6H-zinc sulfide in P63mc, Zn_i (q = 0) defect, 36 atoms per supercell
functional: PBE0@PBE
calculated energy separation between the highest filled and lowest empty states: 1.996 eV

ordered PbS0.6Se0.4 in C2/m, Va_Se (q = 0) defect, 30 atoms per supercell
functional: PBEsol
calculated energy separation between the highest filled and lowest empty states: 0.163 eV

BiSbTe3 in P2/m
functional: LDA
calculated energy separation between the highest filled and lowest empty states: 0.000 eV

Li2Cr3TeO8 in R-3m, W_Cr defect, 1 out of 6
functional: PBEsol
calculated energy separation between the highest filled and lowest empty states: 0.000 eV

Na4AsBr in I4/mmm, Te substituting for Br, 1 in 4
functional: LDA
calculated energy separation between the highest filled and lowest empty states: 0.000 eV

Ga2Al3Sb5 in R3m, neutral Sb vacancy (site 1 of 5), 30-atom cell
functional: PBE
calculated energy separation between the highest filled and lowest empty states: 0.000 eV

Ge13Si in R3m
functional: PBEsol
calculated energy separation between the highest filled and lowest empty states: 0.069 eV

BiSbSeTe2 in R3m, I_Te defect (next to 3 Bi), +1.5% equibiaxial strain parallel to (0001), I doping level 25%
functional: r2SCAN+D4
calculated energy separation between the highest filled and lowest empty states: 0.000 eV

HfSiO4 in I41/amd, In substituting for Hf, 1 in 6
functional: PBE
calculated energy separation between the highest filled and lowest empty states: 0.000 eV

Cs2Na2PBr in P4mm, Pb_Na defect, dopant: Pb, 25%
functional: HSE06
calculated energy separation between the highest filled and lowest empty states: 0.692 eV
net spin magnetisation per cell: 1 Bohr magnetons
largest single-site spin moment (m_max): 0.126 Bohr magnetons

SrIn2As2 in P63/mmc, Pb substituting for As, 1 in 12
functional: PBEsol
calculated energy separation between the highest filled and lowest empty states: 0.000 eV

Cd2Hg2ZnTe5 in R3m, Sb substituting for Te (site 1 of 5), 6.67% Sb
functional: rev-vdW-DF2
calculated energy separation between the highest filled and lowest empty states: 0.000 eV